1. Al$_{4}$Zr$_{3}$C$_{6}$ (R$\bar{3}$m, rhombohedral): r²SCAN plasma energy (a) 3.1 eV, plasma energy (c) 0.85 eV
2. PtSe (P4$_{2}$/mmc, tetragonal), at a temperature of 600 K: r²SCAN frequency below which heat is carried in 100 nm grains (50%) 60 cm-1, frequency below which heat is carried in 100 nm grains (90%) 123 cm-1